Calculated properties

| formula | case | theory | mean Bader net atomic charge on zirconium [e] | mean Bader net atomic charge on oxygen [e] |
|---|---|---|---|---|
| antipolar orthorhombic Pbca ZrO2 | film constrained in plane to the (011) net of the polar phase, biaxially strained by -3%, in its own energetically favored orientation | r²SCAN+rVV10 | 2.69 | -1.34 |